{"formula": "ordered Mo0.5W0.5TlO4", "sg": "Immm", "xc": "DFT-PBEsol", "average volume per atom [Å³ per atom]": 13.2}
{"formula": "LaYPdCu(110) slab", "sg": "F-43m", "case": "10.0 Å slab", "xc": "DFT (LDA)", "remark": "doubtful", "density of electronic states g(E) within roughly 0.2 eV on either side of the Fermi level [states/eV per atom]": 0.797}
{"formula": "Ga4AlN5", "sg": "Imm2", "case": "C substituting for N (next to 4 Ga), 1 in 25", "xc": "DFT-PBEsol", "substitution energy E_sub [eV]": 3.74}
{"formula": "kermesite (Sb2OS2)", "sg": "P-1", "case": "sheet, 1-layer-thick film", "xc": "r2SCAN+D3(BJ)", "harmonic average of the effective mass of holes over crystal directions [m₀]": 2.308}
{"formula": "TaMo2WSe8", "sg": "Pmm2", "xc": "rev-vdW-DF2", "average volume per atom [Å³ per atom]": 20.8}
{"formula": "LiCaGaF6", "sg": "P312", "xc": "PET-MAD-S 1.6+D3(BJ) (machine-learned potential)", "Voigt–Reuss–Hill shear modulus [GPa]": 37.06, "VRH Young's modulus [GPa]": 95.03, "single-crystal elastic constant C11 [GPa]": 120.6, "single-crystal elastic constant C12 [GPa]": 48.13, "single-crystal elastic constant C13 [GPa]": 53.72, "single-crystal elastic constant C33 [GPa]": 102.5}
{"formula": "HfPd2In", "sg": "P4/mmm", "case": "neutral Hf-on-In antisite, periodic cell with 32 atoms", "xc": "DFT (r2SCAN)", "average outward relaxation of the first-neighbor shell around the defect [Å]": -0.069, "maximum host-atom displacement Δr_max [Å]": 0.165}
{"formula": "Mn3Co(110) slab", "sg": "Fm-3m", "case": "7.9 Å slab", "xc": "hybrid DFT (HSE06)", "calculated bandgap energy [eV]": 0.00}
{"formula": "LaVO4", "sg": "P2_1/c", "case": "S substitutional on O (site 2 of 4), 1 out of 16", "xc": "DFT (r2SCAN)", "substitution energy E_sub [eV]": 3.37}
{"formula": "Sr2CaPdAl3Ge2", "sg": "Amm2", "xc": "DFT (r2SCAN)", "average volume per atom [Å³ per atom]": 22.2}
{"formula": "CaNi2O5", "sg": "Pmmn", "case": "(100) surface, 8.9 Å film", "xc": "DFT (r2SCAN)", "average nearest-neighbor distance [Å]": 1.753, "z_max − z_min of the slab's atomic positions [Å]": 7.977, "shortest interatomic contact [Å]": 1.395}
{"formula": "MgZrNi2Bi2(110) slab", "sg": "I-42d", "case": "8.7 Å slab", "xc": "r2SCAN+rVV10", "valence band maximum below the vacuum level [eV]": 4.02}
{"formula": "hexagonal Laves phase ZrV2(10-10) slab", "case": "13.4 Å slab", "xc": "BEEF-vdW", "WF [eV]": 3.75}
{"formula": "LiNb3O8", "sg": "Cm", "case": "Na substitutional on Li, 1 out of 4", "xc": "SevenNet-0+D3(BJ) (machine-learned potential)", "substitution energy E_sub [eV]": 0.42}
{"formula": "Hf2Ti2VN5", "sg": "R-3m", "case": "P substitutional on N (next to 6 Hf), 6.67% P doping", "xc": "hybrid DFT (HSE06)", "remark": "doubtful: the cells may be in different spin or electronic states, so their differences needn't come from the stated change", "density of electronic states g(E) within roughly 0.4 eV on either side of the Fermi level [states/eV per atom]": 0.275}
{"formula": "Cd2OSe", "sg": "Cmc21", "case": "(110) surface, 10.8 Å film", "xc": "hybrid DFT (HSE06)", "remark": "doubtful: the cells may differ in a second way, such as a distortion that only some of them made, so their differences needn't come from the stated change", "CBM depth below vacuum [eV]": 4.57}
{"formula": "Pb8Se3Te5", "sg": "P-4m2", "case": "neutral Se vacancy (site 1 of 2), 32-atom cell, from the pure elements", "xc": "DFT (r2SCAN)", "E_f [eV]": 2.68}
{"formula": "Sr2CoReO6", "sg": "P2_1/c", "case": "neutral O vacancy (site 2 of 3), 40-atom cell, μ_i = μ_i(pure element)", "xc": "r2SCAN+rVV10", "remark": "not the ground state; doubtful: it includes the strain energy of another functional's geometry", "E_f [eV]": 4.89}
{"formula": "Ni7Cu3", "sg": "C2/m", "xc": "DFT-PBEsol", "lowest optical-branch frequency at the BZ center (negative for an imaginary mode) [1/cm]": 120.5}
{"formula": "MgRu2Ge2", "sg": "I4/mmm", "case": "Os substitutional on Ru, 1 out of 10", "xc": "WC", "remark": "doubtful: it includes the strain energy of another functional's geometry", "substitution energy E_sub [eV]": 0.79}
{"formula": "Cu4In3Sn", "sg": "Pmm2", "case": "neutral In-on-Sn antisite, periodic cell with 32 atoms", "xc": "DFT (r2SCAN)", "average outward relaxation of the first-neighbor shell around the defect [Å]": 0.018, "maximum host-atom displacement Δr_max [Å]": 0.031}
{"formula": "ZnIn8(101) slab", "sg": "I4/mmm", "case": "8.2 Å slab", "xc": "DFT (LDA)", "remark": "doubtful", "density of electronic states g(E) within roughly 0.2 eV on either side of the Fermi level [states/eV per atom]": 0.420}
{"formula": "Eu3Cu2Zn2P4", "sg": "P-3m1", "case": "As substitutional on P (4-fold site), 1 out of 12", "xc": "DFT-PBEsol", "lattice parameter a [Å]": 4.010, "c [Å]": 14.79, "avg. dopant–NN distance (4 neighbors) [Å]": 2.505, "atomic volume change ΔΩ/Ω_0 [%]": 0.749}
{"formula": "Nb2Rh", "sg": "I4/mcm", "case": "(101) surface, 10.0 Å film", "xc": "vdW-DF-C09", "remark": "doubtful: it includes the strain energy of another functional's geometry", "surface energy [J m-2]": 2.89}